Calculated properties

[r2SCAN+SOC] Ti4PbGe [P-6m2] (remark: doubtful: it includes the strain energy of another functional's geometry): energy relative to the composition-weighted average of Ti2Ge and Ti2Pb in their P63/mmc forms = 53.41 meV/atom